When a surface Ru atom (bonded to O and 9 Ru, and to O of the adsorbate; 1.1 Å below the adsorbate-free surface's top heavy atom; one of 2 alike) beside intact adsorbed HCHO on Ru(0001), with a quarter layer of O in hcp hollows (2×2) (coverage 0.99 per nm²) is calculated with PBEsol ΔSCF on r²SCAN+rVV10 geometries, the Ru 3d5/2 BE (vs. E_F, one-point calibration to experiment) is 280.27 eV and the Ru 3d5/2 binding energy shift relative to the substrate peak is 0.28 eV. When the gas-phase reaction GeF(OH)3 → GeF(OH)2 + OH is calculated with a collision-limit estimate on CCSD(T)//PBE0-D3(BJ) (remark: not checked against measurements), the log10 k_∞ (s⁻¹), upper bound, 200 °C is -31.4, the log10 k_∞ (s⁻¹), upper bound, 300 °C is -22.9 and the log10 k_∞ (s⁻¹), upper bound, 400 °C is -16.8. We ran r²SCAN-D4//ωB97X-D3(BJ) on FeBr(CO)(g) dissociating to FeBr(g) and CO(g) (remark: not checked against measurements; a ground state's spin is unsure) and found that its BDE at 0 K is 2.16 eV. We ran ωB97M-V/SMD//B3LYP-D4 with no outer waters on [B(C₂H₄NO₂)(OH)₃]- in aqueous media (tetrahedral, singlet, ligand bound by 1 amine N; ligand, in any protonation state: glycinate) and found that its intrinsic atomic orbital partial charge on boron is 0.89 e, its intrinsic atomic orbital charge on the glycinate ligand is -0.56 e, its mean IAO partial charge on the OH ligands is -0.44 e and its partial charge on the most positive H atom from intrinsic atomic orbital analysis is 0.393 e. When Ti at the Hf position next to an interstitial H atom in m-hafnia (in its lowest form at each charge) is calculated with DD-r²SCAN (remark: the supercell may bias an open shell's anisotropy; not checked against measurements), the rate of change of formation energy with (001) in-plane biaxial tensile strain at charge 0 is -4 meV/% and the ∂E_form/∂ε for [100] uniaxial loading with free lateral relaxation, tensile strain positive, charge 0 is -9 meV/%. We ran ωB97M-V//ωB97X-D3(BJ) on the gas-phase dissociation InCl2I⁻ → InCl2⁻ + I (remark: not checked against measurements) and found that its energy change on dissociation at 0 K is 1.68 eV. When an O atom (bonded to 1 Si at 1.63 Å, 1 Zn at 1.91 Å and 1 In at 2.18 Å; 0.9 Å into the amorphous InGaZnO4 from the interface) in a stack of a-SiO₂ on a-InGaZnO₄ (model 2) is calculated with r²SCAN ΔSCF on HSE06 geometries (remark: atoms' shifts narrowly missed their lab check; one small model of the interface), the O 1s binding energy shift relative to the average inside the amorphous InGaZnO₄ is 1.17 eV. We ran HSE06 on a vacancy of O in bixbyite In2O3 (Ia-3) (in its lowest form at each charge) (remark: the supercell may bias an open shell's anisotropy; a charge isn't stable at this strain; not checked against measurements) and found that its (+2/+1) transition level above the valence band maximum under +2% biaxial (001) in-plane strain, for the lowest-energy orientation is 2.489 eV. We ran HSE06 on r²SCAN geometries on an O atom (bonded to 2 In and 1 Zn; 1.71 Å from the defect) at interstitial H (charge +1; as a hydroxyl; nearest metals Zn at 2.4 Å, In at 2.6 Å, Ga at 2.6 Å, In at 2.8 Å and In at 3.1 Å) in amorphous multicomponent oxide with In, Ga and Zn cations in a mole ratio of 5:1:3 (remark: such values missed their lab check; a learned potential made the glass; the sign means little, as η is near 1) and found that its C_Q (e²qQ/h) of ¹⁷O is 4.69 MHz. When the reaction Ni(CO)4* → Ni(CO)3* + CO* on Al/Ni-terminated NiAl(110) precovered with 4.3 C2H5 per nm² (0.94 nm² cell) is calculated with RPBE//rev-vdW-DF2 (remark: the layer rearranges into a higher form than its reference, and a lower one may exist; it binds differently on the clean surface), the ΔΔE_TS (covered − clean, each vs. gas phase) is 2.08 eV. We ran PBE0-D3(BJ)//ωB97X-D3(BJ) on the reactant complex of the gas-phase oxidative addition CuCp + NH3 → CuH(NH2)Cp (singlet) (remark: not checked against measurements) and found that its enthalpy relative to the separated reactants at 298 K is -135.1 kJ/mol. When the gas-phase dissociative electron attachment e⁻ + GaMeBr → GaBr⁻ + CH3 is calculated with B2GP-PLYP-D3(BJ)//ωB97X-D3(BJ) (remark: not checked against measurements), the reaction threshold energy from thermochemistry at 0 K is 0.56 eV.